HSE predicts that a film with its surfaces parallel to the (110) planes of CoH6LiNa2 (slab thickness of about 7 Å) has an E_vac − E_CBM of 2.23 eV.
r²SCAN predicts that monoclinic Ag5Na7O16Sb4 (space group P2) has an electron effective mass m* of 0.47 m_e.
GGA-PBEsol gives a (100)-oriented tetragonal O6TiZr2 surface (space group P4_2/mnm) (7.1 Å slab) a surface energy σ of 1.10 J m-2.
GFN1-xTB (tight binding) gives germanium substituting for silicon (site 3 of 7) in trigonal C8MoSi7 (space group P3m1) (4.76% Ge doping) (remark: doubtful: the cells may differ in a second way, such as a distortion that only some of them made, so their differences needn't come from the stated change) a density of electronic states g(E) within roughly 0.4 eV on either side of the Fermi level of 0.193 states/eV per atom.